First-principles data

- model SiOCH: methylated a-SiO2, 2.8 Si-CH3 nm⁻², 1.4 OH nm⁻², reaction C3H9Si* + H2 → C3H10Si + H* at a full inhibitor layer of hexamethyldisilazane (bound by SiMe3(NHSiMe3) + H* → SiC3H9* + SiC3H11N; 0.7 per nm²), A = 1.45 nm², P = 10 Pa: transition-state theory on optB88-vdW//r²SCAN+rVV10 (remark: r2SCAN+rVV10 missed its lab check on layers' densities and losses; one patch of a glass that a learned potential made; the slab may have a lower form) common logarithm of the net per-site reaction rate in s⁻¹ at 150 °C, competition from other reactions ignored -27.9, common logarithm of the net per-site reaction rate in s⁻¹ at 250 °C, competition from other reactions ignored -22.1, common logarithm of the net per-site reaction rate in s⁻¹ at 350 °C, competition from other reactions ignored -18.1, common logarithm of the net per-site reaction rate in s⁻¹ at 450 °C, competition from other reactions ignored -15.2
- amorphous InGaZnO4, Zn atom (neighbours O at 1.93, 1.96 and 1.98 Å; H at 1.80 Å; nearest metal Zn at 2.71 Å; 1.8 Å from the defect) at an O vacancy holding one H (charge +1; as H on metal; the missing O was bonded to 1 In, 1 Ga and 2 Zn; nearest metals Zn at 2.1 Å, Ga at 2.1 Å, In at 2.1 Å, Zn at 2.3 Å and Zn at 3.3 Å): LAK on r²SCAN geometries (remark: such values missed their lab check; a learned potential made the glass) ⁶⁷Zn C_Q 23.1 MHz, η_Q 0.33
- BCl2(ads) on B-precovered Mo(110) with an B areal density of 23.2 × 10^14 cm⁻², slab area 1.12 × 10⁻¹⁴ cm² per cell: RPBE//rev-vdW-DF2 (remark: the same calculation in rev-vdW-DF2 missed its lab check on clean surfaces) ΔE_f (vs. HCl(g), BH3(g), H2(g)) -1.93 eV
- Ru (ruthenium) [P63/mmc, hexagonal], O_i–O_i defect pair, 96-site supercell, O–O distance 2.15 Å, 2 shared host neighbors, each O coordinated by 4 Ru: RPBE on rescaled r²SCAN geometries (remark: not checked against measurements; the interaction reaches far, so further shells and periodic images may matter) binding energy E_b (positive values indicate an attractive interaction) -0.120 eV
- HfO2 (hafnium oxide) [Pca21, orthorhombic], rhenium dopant on a hafnium site, under the most favourable growth conditions for the dopant, Δμ_Re = 0 eV and Δμ_Hf = -6.41 eV relative to the elemental phases: r²SCAN with HSE06 band edges (remark: not checked against measurements) E_form at the VBM (q = +3) -4.71 eV, E_form at the VBM (q = +2) -3.18 eV, E_form at the VBM (q = +1) -1.37 eV, E_form at the VBM (q = 0) 1.64 eV, E_form at the VBM (q = -1) 5.86 eV, E_form at the VBM (q = -2) 10.56 eV
- gaseous GeMe3(OCH2CF3), name: trimethyl(2,2,2-trifluoroethoxy)germane: ωB97M-V//ωB97X-D3(BJ) (remark: not checked against measurements) vertical ionisation energy (VIE) 9.85 eV, adiabatic ionisation potential (AIP) 9.25 eV